{"formula": "Mg₂Hf₃TiO₁₀", "sg": "Cm, monoclinic", "xc": "r2SCAN", "mean distance from Ti to its 6 nearest neighbours [Å]": 2.006, "mean distance from Hf to its 6 nearest neighbours [Å]": 2.075}
{"formula": "Li₂TiO₃", "sg": "C2/c, monoclinic", "xc": "r2SCAN", "mean distance from Ti to its 6 nearest neighbours [Å]": 1.969}
{"formula": "TiWO₄", "sg": "Pnc2, orthorhombic", "xc": "r2SCAN", "mean distance from Ti to its 6 nearest neighbours [Å]": 2.026}
{"formula": "Li₄ZrTiO₆", "sg": "C2, monoclinic", "xc": "r2SCAN", "mean distance from Ti to its 6 nearest neighbours [Å]": 1.979, "mean distance from Zr to its 6 nearest neighbours [Å]": 2.090}
{"formula": "HfTiMoC₂N", "sg": "Imm2, orthorhombic", "xc": "r2SCAN", "mean distance from Ti to its 6 nearest neighbours [Å]": 2.181}